Task: estimate the r²SCAN result for orthorhombic CsHg2AlTe4 (cesium mercury aluminum telluride) in I222.
Answer: ρ 5.530 g/cm^3, mean NN distance 2.811 Å, a 7.204 Å, cell length b 9.152 Å, c-axis length 9.759 Å and mean distance between the aluminum site and the 4 closest atoms 2.640 Å

Task: estimate the r2SCAN+rVV10 result for trigonal Ga5B3N7As in P3m1.
Answer: ρ 5.443 g/cm^3, mean NN distance 1.760 Å, a 2.913 Å, c-axis length 23.01 Å and mean distance between the boron site and the 4 closest atoms 1.701 Å

Task: estimate the GGA-PBEsol result for Cs2PbSi in Cmcm.
Answer: ρ 5.043 g/cm^3, mean NN distance 3.204 Å, a 11.32 Å, cell length b 8.110 Å, c-axis length 7.189 Å and mean distance between the lead site and the 2 closest atoms 2.666 Å

Task: estimate the HSE result for tetragonal Ba3GeSe4 in P4/mmm.
Answer: ρ 4.970 g/cm^3, mean NN distance 3.072 Å, a 4.568 Å, c-axis length 12.82 Å and mean distance between the selenium site and the 6 closest atoms 3.222 Å

Q: What does r²SCAN give for tetragonal BaAgCuAs2 (barium silver copper arsenide) in P4/nmm?
A: The ρ is 7.094 g/cm^3, the mean NN distance is 2.745 Å, the a is 4.534 Å, the c-axis length is 10.44 Å and the first-shell ⟨d⟩ at the As site is 2.631 Å.

Task: estimate the r²SCAN result for tetragonal intermetallic Sn3Bi in I-42d.
Answer: ρ 8.040 g/cm^3, mean NN distance 3.073 Å, a 8.489 Å, c-axis length 6.479 Å and mean distance between the bismuth site and the 6 closest atoms 3.202 Å

Task: estimate the rVV10 result for trigonal W3TaS6Se2 in P3m1.
Answer: ρ 7.636 g/cm^3, mean NN distance 2.478 Å, a 3.284 Å, c-axis length 25.21 Å and mean distance between the tantalum site and the 6 closest atoms 2.535 Å

Task: estimate the GGA-PBEsol result for tetragonal intermetallic MgTaRh2 in P4/mmm.
Answer: ρ 11.09 g/cm^3, mean NN distance 2.697 Å, a 3.057 Å, c-axis length 6.587 Å and mean distance between the rhodium site and the 14 closest atoms 2.897 Å

Q: What does r²SCAN give for orthorhombic Hf2Ru2SiGe3 in Amm2?
A: The ρ is 10.43 g/cm^3, the mean NN distance is 2.508 Å, the a is 4.451 Å, the cell length b is 3.123 Å, the c-axis length is 18.45 Å and the mean distance between the ruthenium site and the 5 closest atoms is 2.512 Å.

Q: What does r²SCAN give for tetragonal BaLaAl2O6 (barium lanthanum aluminum oxide) in P4/mmm?
A: The ρ is 6.212 g/cm^3, the mean NN distance is 2.071 Å, the a is 3.858 Å, the c-axis length is 7.652 Å and the mean distance between the aluminum site and the 6 closest atoms is 1.926 Å.

Task: estimate the GGA-PBEsol result for monoclinic FeCSi in C2/m (remark: not the ground state).
Answer: ρ 5.633 g/cm^3, mean NN distance 1.883 Å, a 7.156 Å, cell length b 2.970 Å, c-axis length 5.554 Å and β (conventional cell) 106.6 degrees

Task: estimate the r²SCAN result for orthorhombic Ag2HgGeO4 in Aem2.
Answer: ρ 7.534 g/cm^3, mean NN distance 1.955 Å, a 7.313 Å, cell length b 7.057 Å and c-axis length 9.446 Å